Calculated properties

compound, symmetry, system, method, Ru Mössbauer isomer shift with respect to ruthenium metal [mm/s], electric quadrupole interaction parameter eQV_zz for ruthenium [mm/s], electric field gradient Vzz at Ru [×10²¹ V/m²], ηQ(Ru)
TaRu2Ge, No. 139, Ru-99 Mossbauer data, r²SCAN, -0.40, 0.26, 3.40, 0.00
La6Ru2PtCl3, C2/m, 99Ru Mössbauer spectrum, r2SCAN+rVV10, 0.56, -0.52, -6.72, 0.01